At the rVV10 level, a 2D form of scandium indium sulfide (ScInS3) in P2_1/m, no. 11 (2 layers) shows a mean electron effective mass of 0.60 electron masses.
According to r2SCAN+D3(BJ)-ATM, the point defect As_Te (next to 2 Ba and 2 La) in barium lanthanum telluride (BaLa2Te4) in Cmcm, no. 63 (1 in 16) has a net spin moment of the cell of 1 μB and a largest spin moment on one atom of 0.570 μB.
At the mBEEF level, the point defect C_i^{×} in niobium iridium palladium silicide (Nb4IrPd3Si4) in Pm, no. 6 (24-atom cell) shows a density of states within about 0.4 eV of the Fermi level of 0.492 states/eV per atom.
According to BLYP, La2Lu2Co2Sn5 in Cm has a density of states within about 0.4 eV of the Fermi level of 0.700 states/eV per atom.